Calculated properties

Compound & Case & Theory & Remark & Result \\
\hline
amorphous InGaZnO$_4$ & O atom (bonded to 2 In, 1 Ga and 1 Zn at 1.91 to 2.25 Å), sample 2, generated by quenching, no defect introduced & HSE06 on r2SCAN geometries & such values missed their lab check; a learned potential made the glass & oxygen-17 quadrupolar coupling C_Q -2.64 MHz \\
non-crystalline In–Ga–Zn oxide with [In]:[Ga]:[Zn] = 4:2:3 & O atom (bonded to 2 Ga and 2 Zn at 1.94 to 2.05 Å), sample 1, generated by quenching, no defect introduced & LAK on r2SCAN geometries & such values missed their lab check; a learned potential made the glass & oxygen-17 quadrupolar coupling C_Q -1.79 MHz \\
In-Zn-O in the amorphous phase (In:Zn at. ratio 1:2) & O atom (bonded to 1 In and 3 Zn; 2.97 Å from the defect) at an O vacancy (charge +2; the missing O was bonded to 1 In and 3 Zn; nearest metals In at 2.3 Å, Zn at 2.4 Å, Zn at 2.5 Å, Zn at 2.7 Å and Zn at 3.3 Å) & DFT (r2SCAN) & such values missed their lab check; a learned potential made the glass; the sign means little, as η is near 1 & oxygen-17 quadrupolar coupling C_Q 1.34 MHz; quadrupolar asymmetry parameter η$_Q$ 0.93 \\
amorphous In-Ga-Zn oxide (In:Ga:Zn = 2:2:1) & O atom (bonded to 3 In at 2.07 to 2.11 Å), defect-free, quenched sample 6 & r2SCAN with semicore states & such values missed their lab check; a learned potential made the glass & oxygen-17 quadrupolar coupling C_Q 5.15 MHz \\